DFT results

| Crystal | System | Method | Remark | Total Bader charge Q of the gas-derived atoms in the adsorbed-product structure [e] |
|---|---|---|---|---|
| amorphous SiO2 with 4.1 OH per nm² | etch step (*O)2Si(OH)2 + HF(g) → (*O)SiF(OH)2 + *OH (HF breaking the Si-O back bond; once the site has reacted with 1 H2O), at the Si that starts bonded to O at 1.61, O at 1.63, O at 1.63 and O at 1.63 Å, whose 1.63 Å bond breaks, 1.45 nm² cell | r²SCAN+rVV10 | one patch of a glass that a learned potential made; one site of one small amorphous model; the surface is metastable, as it has a lower form; charges from the smooth valence density | -0.17 |